Computed values

Task: estimate the PET-MAD-S 1.6+D3(BJ) (machine-learned potential) result for monoclinic C10H10Cl6IN2P (space group C2/m).
Answer: minimum optical phonon frequency ω_min at the Γ point (imaginary modes negative) -32.25 cm⁻¹